DFT results

When tetragonal In₈AgCuAu₂ (I4/mmm) is calculated with PBEsol+D3 (remark: doubtful: it includes the strain energy of another functional's geometry), the energy of mixing ΔE_mix (reference states: AuCuIn₄ and AuAgIn₄, both in space group P4/mmm) is -1.276 meV/atom.